DFT results

| Formula | Case | Theory | Remark | ΔZPE for co-adsorbing both reactant molecules prior to reaction [eV] |
|---|---|---|---|---|
| OH-covered SiO2 (0001) surface (α-quartz model) with 9.7 silanediol-type hydroxyls per nm², counted as OH | etch step (*O)2Si(OH)2 + HF(g) + NH3(g) → (*O)2SiF(OH) + H2O(g) + NH3(g) (HF replacing OH, with NH3 as the proton's relay), A = 1.44 nm² per surface cell | r2SCAN+rVV10 | a proton is already shared or passed in the adsorbed state | 0.22 |